Computed values

RPBE ΔSCF on r²SCAN+rVV10 geometries gives an F atom (bonded to W) of intact adsorbed WF6 on adsorbate-free Co(0001) (adsorbate coverage of 1.19 per nm²) (remark: its lab check passed, but had no case like this; partly dissociated, with a bond stretched by over 18%) an EB(F 1s) (EF = 0, calibrated to one experimental line) of 683.80 eV. HSE06 on r²SCAN geometries predicts that an O atom (bonded to 2 Ga and 1 Zn; 3.09 Å from the defect) at an O vacancy (charge +2; the missing O was bonded to 1 In and 2 Ga; nearest metals Ga at 2.0 Å, In at 2.0 Å, Ga at 3.0 Å, Ga at 3.1 Å and Ga at 3.5 Å) in a-In–Ga–Zn–O with cation ratio In:Ga:Zn = 2:3:1 (remark: such values missed their lab check; a learned potential made the glass) has an electric quadrupole coupling constant C_Q of the O-17 nucleus of 5.59 MHz. HISS gives a near-interface V_Ga for SiO₂ on polar-face GaN (interface 1: Ga-polar GaN(0001) against SiO₂, site 5.9 Å into GaN with 4 N neighbours) (remark: one site in one model; the defect moves or rebonds away from this site; the same calculation in HSE06 missed its lab check) an Et − Ev (+2/0), GaN of 0.84 eV. LAK on r²SCAN geometries predicts that an O atom (bonded to 3 Ga at 1.85 to 1.95 Å) (the higher in coupling of 2 such) in amorphous Ga-Zn mixed oxide with a molar Ga-to-Zn ratio of 5:1 (quenched structure 8, no defects) (remark: such values missed their lab check; a learned potential made the glass) has an electric quadrupole coupling constant C_Q of the O-17 nucleus of 5.14 MHz. DD-r²SCAN predicts that Na on Cu's site next to Zn on Cu's site in Cu2O in Pn-3m (in its lowest form at each charge) (remark: not checked against measurements) has an Ω_rel for q = +1 with EF at the valence-band maximum of 9.9 Å³, a defect relaxation volume in charge state +1 at EF = E_CBM of 13.2 Å³, a min. slope of formation energy vs. (001) biaxial tensile strain across orientational variants of the defect, q = +1, EF = VBM of -20 meV/%, a largest (most positive) strain derivative of the formation energy among defect orientations, (001) biaxial tension, charge state +1, Fermi level at the valence band maximum of -19 meV/%, a dE_f/dε for uniaxial stress ∥ [110] (ε > 0 in tension, q = +1, EF = E_VBM, min. over orientations) of -22 meV/% and a maximum strain derivative of the defect formation energy over orientations, uniaxial tension along [110], charge state +1, Fermi level at the VBM of 11 meV/%. harmonic transition-state theory on optB88-vdW//rev-vdW-DF2 predicts that the elementary reaction SiH₂I₂* → SiHI₂* + H* on the Si-terminated (111) surface of C54-phase TiSi₂ at a preadsorbed F coverage of 15.4 nm⁻² (in-plane cell area 1.36 nm²) (remark: the same calculation in rev-vdW-DF2 missed its lab check on clean surfaces' barriers; the layer has a lower arrangement that the search missed; the surface itself rearranges; counts from the reactant's rearranged layer; the top may be too high, as its layer is in a higher form than the reactant's; may include a further rebuilding of the surface) has a log10 of the reactive sticking coefficient at 300 °C, neglecting site blocking by the layer of -9.7. r²SCAN+rVV10 predicts that a supported Ni_4 cluster on W(110) with a half-monolayer (2×1) adlayer of O in 3-fold hollows (lowest-lying isomer found, unreacted with the support) (remark: this method missed its lab check; a larger cell may hold a lower, longer shape; rests on an intact structure that is metastable against reacting with the surface) has an Eb/n relative to isolated adatoms (positive = attractive) of 0.08 eV, an energy to remove one atom from the cluster as an isolated adatom of -0.33 eV, an E_form per atom (vs. bulk metal) of 0.89 eV, a cluster binding energy per atom with respect to atoms in vacuum (> 0 if bound) of 3.96 eV and an energy cost of dividing into two surface-bound clusters with 2 and 2 atoms of -0.21 eV. PBE0-D3(BJ)/SMD//B3LYP-D4 gives the aqueous cleavage of the Ga-As bond of Ga(OH)2(H2O)-AsH2 (a cluster model of GaAs) by HF (1 further explicit water, etchant at 1 mol/L, a path on which the metal first binds the new group) (remark: this method missed its lab check; includes the metal's uptake of water; the metal may hold too few waters) a G_rel of the reactant complex (RC) at 25 °C, with the infinitely separated reactants set to zero of -9.5 kJ/mol, a Gibbs activation energy ΔG‡ of TS1 measured from the separate reactants (2 H transfers with formation of the Ga-F bond, 25 °C) of 27.7 kJ/mol, a ΔG of the first intermediate (bond unbroken, new non-aqua ligand on the metal) vs. separated reactants at 25 °C of -27.2 kJ/mol, a Gibbs free energy change from the isolated reactants to the second transition state (involving 3 H transfers) at 25 °C of 38.0 kJ/mol, a Gibbs energy of the 2nd intermediate with respect to the infinitely separated reactants at 25 °C (bond retained, new group other than water coordinated to the metal) of 6.7 kJ/mol and a ΔG of the product complex vs. separated reactants (25 °C) of 0.4 kJ/mol. DFT-r2SCAN predicts that an O atom (bonded to 4 In; 3.35 Å from the defect) at interstitial H (charge -1; as a hydroxyl; nearest metals Zn at 2.5 Å, In at 2.6 Å, In at 2.9 Å, In at 2.9 Å and In at 3.0 Å) in amorphous In-Zn mixed oxide with a molar In-to-Zn ratio of 5:1 (remark: not checked against measurements; a learned potential made the glass; it may ionize in a larger cell; metals trap two of the electrons, and in HSE06 such forms are almost never as stable as charge +1; without the cell's charged background, about 0.2 eV higher per unit of positive charge; with the core hole its sign may differ) has an O 1s BE shift (initial state only) vs. mean O BE of the defect-free film of 0.51 eV and a change in the atom's initial-state O 1s binding energy on introducing the defect of -0.26 eV. RPBE//r²SCAN+rVV10 predicts that the reaction O-H* + O-Y(MeCp)2* → (O)2Y(MeCp)* + MeCpH (later ligand exchange; following O-H* + Y(MeCp)3 → O-Y(MeCp)2* + MeCpH; the grafted Y is bonded to one O and one OH of the surface) on hydroxylated bixbyite Y₂O₃(111) with 3.1 bridging OH nm⁻² (in-plane supercell area of 1.94 nm²) (remark: r2SCAN+rVV10 missed its lab check on barriers) has an Ea,rev (from adsorbed products) of 0.31 eV. r²SCAN+rVV10 gives a substrate-free Hf₀.₅Zr₀.₅O₂ film 6 cation layers thick, cut parallel to the (111) plane of the monoclinic P21/c crystal (Hf and Zr in alternate planes, bare, doped with 1 Ge for Hf per 49 Å² cell, dopants in the second cation layer) (remark: not checked against measurements) a dopant solution energy (source: rutile GeO₂, sink: monoclinic HfO₂) of 0.720 eV per Ge and a change in vacuum-level offset upon doping (face nearer the dopants minus far face) of 0.14 eV. HSE06-D3(BJ)//r²SCAN+rVV10 predicts that the reaction SnH4(g) + H* → SnH3* + H2(g) (exchange with a surface group; the two bonds swap partners) at a surface Sn atom next to Ge on Ge(001)-(2×1):H (A = 2.56 nm² per surface cell) (remark: not checked against measurements) has an activation barrier from the adsorbed state of 1.28 eV, a transition state energy with respect to the isolated reactants of 0.90 eV, an activation energy of the reverse reaction starting from the adsorbed products of 1.90 eV and a max(Ej − Ei) over all states i and later states j of the reaction path, including the desorbed state of 1.28 eV. harmonic transition-state theory on RPBE//rev-vdW-DF2 gives the decomposition of surface-bound MoOCl₃ to surface-bound MoCl₃ and O on Mo(110) already carrying 10.7 O adatoms per nm² (in-plane cell area 1.12 nm²) (remark: the layer rearranges into a higher form than its reference, and a lower one may exist; an adsorbed state may be short-lived; it may split as it lands; a ligand has nearly left the adsorbed molecule; the layer has a lower arrangement that the search missed; the barrier may be far too high, as the path may not begin at the reactant's lowest pose; only an estimate, as no saddle converged; may be too fast, as any rise to the separated fragments isn't counted) a log10 of the forward rate coefficient in s⁻¹ at 200 °C of -8.0, a log10 of the forward rate coefficient in s⁻¹ at 300 °C of -4.4 and a log10 of the forward rate coefficient in s⁻¹ at 400 °C of -1.8. RPBE on rescaled PBEsol geometries gives the close-packed B-type step (triangular microfacet) on the Ti-terminated (111) surface of cubic TiN in Fm3̄m ((331) vicinal, unreconstructed one-layer step, 6.0 Å wide terraces, PBEsol lowest-energy edge termination at midpoint chemical potentials, least-coordinated Ti having 3 neighbours, Δn(N) = +0.67 per period vs. bulk and terraces) (remark: the same calculation in r2SCAN+rVV10 missed its lab check; the unreconstructed terrace may be unstable against steps) a step energy per repeat unit at the midpoint of the pure-element chemical potential limits of -461 meV, a step line energy at the midpoint of the chemical potential range bounded by the pure elements of -152.4 meV/Å, a step formation energy per period in the Ti-rich limit (μ_Ti of pure Ti) of 562 meV and a step formation energy per period in the N-rich limit (μ_N of pure N) of -1484 meV. HSE06-D3(BJ) on r²SCAN+rVV10 geometries predicts that a parallel bilayer of MgCl2 on ZrS2 in AbC CaB stacking (sites lettered from the bottom, anions in capitals, strained to a common lattice) (remark: not checked against measurements; sensitive to the layer spacing, which this method didn't relax) has a stacking energy relative to AbC AbC of 78.56 meV per unit cell. r²SCAN+rVV10 gives a gain peak (mostly the Si-H stretch of SiH bonded to Ge and two Si) in the infrared difference spectrum (after less before, reacting groups only, field normal to the surface, 20 cm-1 line width) of the step SiHCl3(g) → SiCl3* + H* (at the two atoms of one dimer (bare Si and bare Ge)) on pristine Si(001)(2×1) (in-plane cell area of 2.4 nm²) (remark: not checked against measurements; the product may have lower forms) an increase in infrared intensity per cell (equivalent single line of the same height) of 7.9 km/mol. r²SCAN on HSE06 geometries predicts that a Rh-for-Hf substitution in baddeleyite-type HfO₂ (charge -2, spin 1/2, about C1 symmetry, nucleus: O with 3 Hf at 2.08 to 2.14 Å, 2.54 Å from the atom with the most spin) (remark: in a test radical the isotropic part was over 25% off the all-electron value) has an isotropic part of the ¹⁷O hyperfine tensor of -40.7 MHz and an anisotropic part b of the ¹⁷O hyperfine interaction (A∥ = a_iso + 2b) of -5.04 MHz. PW6B95-D3(BJ)//ωB97X-D3(BJ) predicts that an intermediate in the gas-phase addition of NH₃ to CrO₂Cl₂ to form Cr(NH₂O)(OH)Cl₂ (singlet, whose only reacting bonds are the old H-N and the new N-O) (remark: not checked against measurements; spin-contaminated) has an enthalpy relative to the separated reactants at 298 K of 17.1 kJ/mol. ωB97M-V//ωB97X-D3(BJ) gives the reactant complex of the gas-phase ligand exchange Ni(CH2CHCH2)Cp + Ga(CH3)3 → Ni(CH3)Cp + Ga(CH2CHCH2)(CH3)2 (singlet) (remark: not checked against measurements) an enthalpy relative to the separated reactants at 298 K of -26.2 kJ/mol. ωB97X-D3(BJ) gives the gas-phase reaction SiCl3(CH2CH2CH3) + Si(CH3)(OSiH3)3 → SiCl2(CH3)(CH2CH2CH3) + SiCl(OSiH3)3 (second reactant: a molecular model of a methyl; surface modeled: a low-k organosilicate) a ΔSr(T = 298 K, P = 1 bar) of 16.0 J/(mol K). DFT-HSE06 predicts that a complex of an Y-for-Al substitution and a C-for-O substitution in corundum (Al₂O₃) (q = 0, S = 1, approximate C1 symmetry) (remark: such values missed their lab check; not corrected for spin contamination; values under 150 MHz may be the supercell's) has a spin-spin dipolar zero-field splitting parameter D of 21410 MHz and an unsigned ZFS E value (electron spin dipolar term only) of 111 MHz. HSE06 on r²SCAN geometries predicts that a Ga atom (bonded to 6 O; to 5 O without the defect; 2.45 Å from the defect) at interstitial H (charge +1; as a hydroxyl; nearest metals Ga at 2.4 Å, In at 2.6 Å, In at 2.7 Å, Zn at 2.8 Å and In at 3.0 Å) in a-In–Ga–Zn–O with cation ratio In:Ga:Zn = 3:1:1 (remark: such values missed their lab check; a learned potential made the glass) has a NQCC C_Q for Ga-71 of -19.9 MHz. LC-ωPBE-D3(BJ)/SMD//B3LYP-D4 with no outer waters predicts that the aqueous conversion of [Fe(H3SiO4)(OH)(H2O)4] (octahedral, quintet, ligand bound by 1 O, protonated at O ×3) to [Fe(H3SiO4)(OH)(H2O)2] (tetrahedral, quintet, ligand bound by 1 O, protonated at O ×3) (balanced by liquid water; ligand, in any protonation state: silicate) (remark: not checked against measurements) has a standard Gibbs free energy change at 25 °C of -18.3 kJ/mol. HSE06 on r²SCAN+rVV10 geometries predicts that a superlattice of alternating (111) layers of perovskite SrTiO₃ and BaZrO₃ (2/2 cation-layer period, stress-free, P1 symmetry) (remark: not checked against measurements) has a calculated band gap Eg of 3.88 eV.